Simulation summary

formula  method  remark  E_form (ref. CH4(g), H2O(g), H2(g)) [eV]
CCCHCO on the (110) surface of molybdenum  r2SCAN+rVV10//rev-vdW-DF2  the same calculation in rev-vdW-DF2 missed its lab check  3.87